Q: What does r2SCAN with HSE06 band edges give for Ge on Mg's site in MgAl2O4 spinel (Fd-3m) (in the growth that favours it most, with chemical potentials relative to the elements of 0 eV for Ge and -3.47 eV for Mg) (remark: not checked against measurements)?
A: The energy of formation for net charge +2 with the electron chemical potential at the VBM is -6.52 eV, the energy of formation for net charge +1 with the electron chemical potential at the VBM is -1.91 eV, the energy of formation for net charge 0 with the electron chemical potential at the VBM is 2.52 eV and the formation energy with the Fermi level at midgap is 0.66 eV.

Task: estimate the r2SCAN with HSE06 band edges result for C on P's site in zinc-blende BP (F-43m) (in the growth that favours it most, with chemical potentials relative to the elements of 0 eV for C and -0.7 eV for P) (remark: not checked against measurements).
Answer: energy of formation for net charge -1 with the electron chemical potential at the VBM 2.46 eV and formation energy with the Fermi level at midgap 1.48 eV

Task: estimate the r2SCAN with HSE06 band edges + a hydrogenic model with r2SCAN's band mass result for interstitial Ti in α-gallia (best-case growth conditions for incorporation, μ_Ti = -3.44 eV with the elemental standard state as zero) (remark: a lower state may be missing; not converged with the cell's size; not checked against measurements).
Answer: energy of formation for net charge +1 with the electron chemical potential at the VBM 2.36 eV

Task: estimate the r2SCAN with HSE06 band edges result for Ge-site P in zincblende Ge0.5Si0.5 (under the most favourable growth conditions for the dopant, Δμ_P = -0.36 eV and Δμ_Ge = 0 eV relative to the elemental phases) (remark: the defect may not keep this charge in a larger cell; not checked against measurements).
Answer: energy of formation for net charge -1 with the electron chemical potential at the VBM 2.68 eV

Q: What does r2SCAN with HSE06 band edges give for N on O's site in HfZrO4 (P-1) (an ordered alloy, on the 2i site with 1 Hf + 2 Zr + 1 O neighbours at a mean 2.20 Å, in the growth that favours it most, with chemical potentials relative to the elements of -1.03 eV for N and -4.13 eV for O) (remark: an unsure finite-size correction; not checked against measurements)?
A: The energy of formation for net charge +5 with the electron chemical potential at the VBM is -4.02 eV and the energy of formation for net charge +4 with the electron chemical potential at the VBM is -3.39 eV.

Task: estimate the r2SCAN with HSE06 band edges result for Rh on Si's site in beta-Si3N4 (P63/m) (in the growth that favours it most, with chemical potentials relative to the elements of -0.36 eV for Rh and -1.6 eV for Si) (remark: not converged with the cell's size; not checked against measurements).
Answer: energy of formation for net charge +2 with the electron chemical potential at the VBM 4.95 eV

Q: What does r2SCAN with HSE06 band edges give for interstitial Ta in 3C-SiC (F-43m) (in the growth that favours it most, with chemical potentials relative to the elements of -0.98 eV for Ta) (remark: a lower state may be missing; an unsure finite-size correction; not checked against measurements)?
A: The energy of formation for net charge +5 with the electron chemical potential at the VBM is 6.06 eV, the energy of formation for net charge +4 with the electron chemical potential at the VBM is 6.50 eV, the energy of formation for net charge +3 with the electron chemical potential at the VBM is 7.05 eV and the formation energy with the Fermi level at midgap is 10.39 eV.

Task: estimate the r2SCAN with HSE06 band edges result for Si-site Re in ordered Ge0.25Si0.75 (#115) (chemically ordered alloy, 1c position with a first shell of 4 Si at a mean radius of 2.36 Å, growth most favourable to this defect, μ − μ_element = -1.16 eV for Re and 0 eV for Si) (remark: not checked against measurements).
Answer: energy of formation for net charge +1 with the electron chemical potential at the VBM 3.90 eV, energy of formation for net charge 0 with the electron chemical potential at the VBM 3.85 eV, energy of formation for net charge -1 with the electron chemical potential at the VBM 4.17 eV and formation energy with the Fermi level at midgap 3.70 eV

Task: estimate the r2SCAN with HSE06 band edges result for interstitial Mo in HfSiO4 (I41/amd) (in the growth that favours it most, with chemical potentials relative to the elements of 0 eV for Mo) (remark: a lower state may be missing; not checked against measurements).
Answer: energy of formation for net charge +2 with the electron chemical potential at the VBM -1.25 eV, energy of formation for net charge +1 with the electron chemical potential at the VBM 2.86 eV, energy of formation for net charge 0 with the electron chemical potential at the VBM 7.78 eV, energy of formation for net charge -1 with the electron chemical potential at the VBM 13.48 eV, energy of formation for net charge -2 with the electron chemical potential at the VBM 18.94 eV and energy of formation for net charge -3 with the electron chemical potential at the VBM 25.52 eV

Task: estimate the r2SCAN with HSE06 band edges result for F-site N in rhombohedral aluminum trifluoride (under the most favourable growth conditions for the dopant, Δμ_N = -1.03 eV and Δμ_F = -4.43 eV relative to the elemental phases) (remark: not checked against measurements).
Answer: energy of formation for net charge +1 with the electron chemical potential at the VBM 1.59 eV, energy of formation for net charge 0 with the electron chemical potential at the VBM 4.31 eV, energy of formation for net charge -1 with the electron chemical potential at the VBM 11.34 eV and formation energy with the Fermi level at midgap 4.31 eV

Q: What does r2SCAN with HSE06 band edges give for Ga-site P in CuAu-I Ga0.5Al0.5As (ordered alloy, under the most favorable growth conditions for the defect, Δμ_P = -0.24 eV and Δμ_Ga = -0.9 eV relative to the elemental phases) (remark: not converged with the cell's size; not checked against measurements)?
A: The energy of formation for net charge -2 with the electron chemical potential at the VBM is 6.00 eV.

Q: What does r2SCAN+rVV10 with HSE06 band edges give for interstitial Ta in zincblende gallium(III) antimonide (#216) (best-case growth conditions for incorporation, μ_Ta = -0.41 eV with the elemental standard state as zero) (remark: an unsure finite-size correction; a lower state may be missing; the defect may not keep this charge in a larger cell; not checked against measurements)?
A: The energy of formation for net charge +3 with the electron chemical potential at the VBM is 3.55 eV.

Task: estimate the r2SCAN with HSE06 band edges result for Be-site As in alpha-beryllium monoxide (under the most favourable growth conditions for the dopant, Δμ_As = 0 eV and Δμ_Be = -3.85 eV relative to the elemental phases) (remark: not checked against measurements).
Answer: energy of formation for net charge +1 with the electron chemical potential at the VBM 1.57 eV, energy of formation for net charge 0 with the electron chemical potential at the VBM 6.88 eV, energy of formation for net charge -1 with the electron chemical potential at the VBM 13.00 eV, energy of formation for net charge -2 with the electron chemical potential at the VBM 20.32 eV and formation energy with the Fermi level at midgap 6.35 eV

Q: What does r2SCAN with HSE06 band edges give for O-site S in t-zirconium oxide (under the most favourable growth conditions for the dopant, Δμ_S = -1.92 eV and Δμ_O = -4.68 eV relative to the elemental phases) (remark: an unsure finite-size correction; not checked against measurements)?
A: The energy of formation for net charge +6 with the electron chemical potential at the VBM is -12.15 eV.

Task: estimate the r2SCAN with HSE06 band edges result for Ta-site Al in anosovite-type tritantalum pentanitride (8f Wyckoff site, 6 N neighbours at a mean 2.09 Å, Δμ_Al = -2.24 eV, Δμ_Ta = -1.68 eV) (remark: not checked against measurements).
Answer: energy of formation for net charge +2 with the electron chemical potential at the VBM 1.61 eV, energy of formation for net charge +1 with the electron chemical potential at the VBM 2.80 eV, energy of formation for net charge 0 with the electron chemical potential at the VBM 4.47 eV, energy of formation for net charge -2 with the electron chemical potential at the VBM 5.51 eV and formation energy with the Fermi level at midgap 3.24 eV

Task: estimate the r2SCAN with HSE06 band edges result for Si-site C in sinoite (disilicon dinitride oxide) (under the most favourable growth conditions for the dopant, Δμ_C = 0 eV and Δμ_Si = -1.69 eV relative to the elemental phases) (remark: an unsure finite-size correction; not checked against measurements).
Answer: energy of formation for net charge -2 with the electron chemical potential at the VBM 15.00 eV